Crystal & Space group & Case & Functional & Result \\
\hline
BaCo$_3$O$_4$ & Cmmm & - & PET-OMat-S (machine-learned potential) & shear modulus (VRH average) 37.91 GPa; Young's modulus E in the Hill approximation 94.31 GPa; Voigt-Reuss-Hill Poisson ratio ν$_{VRH}$ 0.244; speed of sound (longitudinal, polycrystalline) 4.727 km s⁻¹; polycrystalline transverse sound velocity 2.751 km s⁻¹; Debye temperature from elastic wave velocities 363.1 K \\
post-aragonite CaCO$_3$ & - & at 2 gigapascals & HSE06 & computed minimum direct energy gap 6.429 eV \\
Li$_3$CeSb$_2$ & P$\bar{3}$m1 & strained +1.2% in shear between [11$\bar{2}$0] and [1$\bar{1}$00] & PBEsol & magnetization M 0.16 μB per atom \\
V$_2$CS & P6$_3$/mmc & - & r2SCAN & unit-cell parameter a 3.128 Å; unit-cell edge length c 10.62 Å; density 5.388 g/cc; ⟨d$_{NN}$⟩ 2.158 Å \\